Calculated properties

- gas-phase protolysis ScCp2Cl + CH3OH → Sc(CH3O)CpCl + CpH: transition-state theory with Eckart tunneling on r²SCAN-D4//ωB97X-D3(BJ) (remark: the same calculation in ωB97M-V missed its lab check on rates) log10 k at 100 °C (high-pressure limit, k in cm³ molecule⁻¹ s⁻¹) -16.2, log10 k at 200 °C (high-pressure limit, k in cm³ molecule⁻¹ s⁻¹) -15.9, log10 k at 300 °C (high-pressure limit, k in cm³ molecule⁻¹ s⁻¹) -15.7, log10 k at 400 °C (high-pressure limit, k in cm³ molecule⁻¹ s⁻¹) -15.6
- h-BN, Al–Si defect pair (Al_B–Si_B), using measured cell parameters, net charge -1: r2SCAN (remark: such values missed their lab check, which had only other elements) boron 1s initial-state core-level shift (CLS) in binding energy with respect to the pristine crystal, for the one atom with the lower value among 2 inequivalent types 2.3 Å from the center of the defect -1.13 eV, B 1s BE shift vs. defect-free bulk in the initial-state approximation (single atom 2.3 Å from the defect centre, higher-valued of 2 environments at this distance) -1.01 eV, ΔEB(B 1s) w.r.t. perfect bulk (initial-state approx., 1 atom, 2.9 Å from defect center) -1.69 eV, initial-state contribution to the B 1s XPS binding-energy shift from the pristine crystal, averaged over 2 atoms 3.0 Å from the defect centre -0.83 eV, ΔEB(B 1s) w.r.t. perfect bulk (initial-state approx., 1 atom, 3.3 Å from defect center) -0.82 eV, ΔEB(B 1s) w.r.t. perfect bulk (initial-state approx., 1 atom, 3.7 Å from defect center) -0.80 eV
- otherwise H-covered Si(110), band of the bend of SiH bonded to three Si (8 modes per cell) beside the reacting site before the step GeCl4(g) → GeCl3* + Cl* (at two bonded surface atoms (bare Si and bare Si)), 1.3 nm² cell: PBEsol (remark: not checked against measurements) infrared band strength per cell for out-of-plane polarisation 3.4 km/mol
- baddeleyite (O₂Zr), Ca–F defect pair (Ca_Zr–Fᵢ), charge -3, atom: Ca with 7 O at 2.25 to 2.48 Å and 1 F at 2.47 Å, part of the defect: r²SCAN ΔSCF (remark: such values missed their lab check, which had only other elements) Ca 2p core-level shift with respect to Ca_Zr in the -2 charge state 0.25 eV, initial-state contribution to the Ca 2p core-level shift relative to substitutional Ca on the Zr site in charge state -2 0.25 eV, Ca 2p XPS shift due to final-state effects (referenced to calcium substituting for zirconium in the -2 charge state) 0.00 eV
- an intermediate of the gas-phase ligand exchange Hf(CH3O)4 + AlCl3 → Hf(CH3O)3Cl + Al(CH3O)Cl2, singlet, with both the old and the new bonds: ωB97X-D3(BJ) distance between the Al and O atoms that become bonded in the reaction 1.80 angstrom, MBO of the Al–O bond that forms in the reaction 0.72
- amorphous Ga-Zn oxide (Ga:Zn = 1:1), O atom (bonded to 2 Ga and 1 Zn; 2.98 Å from the defect) at interstitial H (charge +1; as a hydroxyl; nearest metals Ga at 2.3 Å, Ga at 2.3 Å, Zn at 2.4 Å, Ga at 2.7 Å and Zn at 3.0 Å): r2SCAN (remark: such values missed their lab check; a learned potential made the glass; includes a lasting rearrangement of the glass) ¹⁷O QCC (C_Q) 3.93 MHz, electric field gradient asymmetry parameter 0.84
- gaseous WHCl3, name: trichlorohydridotungsten: binary-encounter-Bethe (BEB) theory on G0W0 levels//ωB97X-D3(BJ) (remark: not checked against measurements) total cross section for ionization by electron impact at 10 eV 0.231 Å², total cross section for ionization by electron impact at 12 eV 0.546 Å², total cross section for ionization by electron impact at 15 eV 2.48 Å², total cross section for ionization by electron impact at 20 eV 6.56 Å², total cross section for ionization by electron impact at 30 eV 11.6 Å², total cross section for ionization by electron impact at 50 eV 15.3 Å²
- AlN(101̄0) surface with each top-layer Al capped by one OH and each top-layer N by one H, band of the O-H stretch of weakly hydrogen-bonded OH bonded to Al (4 modes per cell) at the reacting site before the step O-H* + HfCl4 → O-HfCl3* + HCl, computational cell 0.9 nm² in area: r²SCAN+rVV10 intensity-weighted average harmonic wavenumber 3751 cm-1, harmonic frequency ω of the deuterated analog (D for H) 2731 cm-1
- CH2CH2OH adsorbed on Ru(0001) precovered with 2.9 CH2CHCH2 per nm², 1.02 nm² cell: rev-vdW-DF2 Bader charge on the adsorbate (net) -0.33 e, adsorption-induced work function change -0.21 eV, wavenumber of the stiffest harmonic adsorbate mode 3275 cm-1
- gaseous ZrFCl, name: chlorofluorozirconium: binary-encounter-Bethe (BEB) theory on G0W0 levels//ωB97X-D3(BJ) (remark: not checked against measurements) total electron-impact ionization cross section at the peak 9.93 Å², E(σ_max) for electron-impact ionization 71 eV
- α-quartz SiO₂(101̄0) with a vicinal silanol density of 7.6 nm⁻², band of the antisymmetric deformation of CH3 bonded to Si (6 modes per cell) at the reacting site after the step O-H* + SiMe3(NMe2) → O-SiMe3* + HNMe2, computational cell 1.3 nm² in area: r²SCAN+rVV10 (remark: not checked against measurements; the product may have lower forms) infrared band strength per cell for out-of-plane polarisation 9.3 km/mol
- additional H atom in a-Ta₇₅Si₂₅, 1 cell, minimum-energy site, neighbor distances d(Ta) = 1.96, 1.96, 2.03, 2.04 Å, excl. ZPE: RPBE on rescaled r²SCAN geometries (remark: the same calculation in r2SCAN missed its lab check on diffusion barriers; a learned potential made the glass) incorporation energy per atom at the most stable site (H₂ gas reference) -0.27 eV
- substitutional hydrogen on an oxygen site, H_O, in amorphous indium gallium zinc oxide (In:Ga:Zn = 4:1:1), averaged over sites: HSE06 (remark: a learned potential made the glass; not checked against measurements) ΔE per H for filling the vacancy from H₂(g), q = +2 (empty) → +1 (filled), EF = E_CBM (negative = favorable) 0.14 eV
- amorphous indium gallium zinc oxide with an atomic ratio of In:Ga:Zn = 2:3:1, hydroxyl's H at interstitial H (charge -1; with two electrons trapped on metals): r2SCAN (remark: such values missed their lab check, which had only other elements; a learned potential made the glass; some sites may ionize in a larger cell; some sites aren't minima in HSE06; some sites include a lasting rearrangement of the glass; most sites are probably less stable than at charge +1) ²H quadrupole coupling e²qQ/h (C_Q), average magnitude over 34 sites 0.223 MHz, ²H nuclear quadrupole coupling constant C_Q (absolute value, minimum over 34 sites) 0.115 MHz, ²H C_Q magnitude (max. of 34 sites) 0.294 MHz, SD (1σ) of abs(C_Q) for ²H over 34 sites 0.049 MHz, size of the quadrupole coupling C_Q of ²H, mean over the 3 sites where its O is bonded to 2 Ga 0.226 MHz, ²H nuclear quadrupole coupling constant C_Q for H on O coordinated to 2 In and 1 Ga (mean absolute value, 6 sites) 0.226 MHz
- Ge (Fd3̄m), ordered alloy with Zn substituting for 1 of 16 Ge atoms, cell formula Ge₁₅Zn, SG F4̄3m, charge 0, tensile axis [111], other σij = 0: r2SCAN strain energy at 15% tensile strain 151.7 meV atom⁻¹, strain energy at 17.5% tensile strain 198.1 meV atom⁻¹, strain energy at 20% tensile strain 245.8 meV atom⁻¹, strain energy at 22.5% tensile strain 292.1 meV atom⁻¹
- InAl3As4 (P-43m), Sn on Al's site, an ordered alloy, with the pure elements as reservoirs: r²SCAN with HSE06 band edges (remark: not checked against measurements) E_form (EF at midgap) 1.34 eV, defect charge state q (EF at midgap) 1 e